AuLi2AsSe4 [P-42m] (in the AuLi2AsS4 lattice) was studied in SevenNet-l3i5 (machine-learned potential), where its lowest ω_opt(Γ) (< 0 if imaginary) equals -42.51 cm-1.